| Formula | Space group | System | Theory | Calculated widest gap near the Fermi level [eV] | Calculated gap between filled and empty levels [eV] | Net spin moment of the cell [μB] | Largest spin moment on one atom [μB] |
|---|---|---|---|---|---|---|---|
| trigonal Mg₃Cd₂ZnSe₆ | P3m1, trigonal | neutral cadmium vacancy (site 2 of 2), 48-atom simulation cell | HSE06 | 1.716 | 0.027 | 1.954 | 0.337 |